## F at the Ru/TiN coincidence phase boundary, (0001) plane of Ru against the N-terminated (111) plane of TiN, solute coverage 1 atom per 1.01 nm², 16:13 coincidence cell, 13.9° rotation, TiN strained 0.3% and 0.3%
DFT-r2SCAN results
remark: not checked against measurements; an idealized interface, with no sites tried inside the TiN
surface segregation energy, substitutional solute in bulk Ru to the TiN fracture surface, negative if bound: -5.77 eV

## F at the CSL interface of Ru(0001) with two graphene layers, solute coverage of one atom per 0.82 nm², surface unit cells matched 13:16, relative rotation 13.9°, -1% and -1% strain on graphene
r²SCAN+rVV10 results
remark: not checked against measurements; an idealized interface, with no sites tried inside the graphene
free-surface segregation energy of a substitutional solute in ruthenium, segregated to the Ru fracture surface (negative if bound): -5.17 eV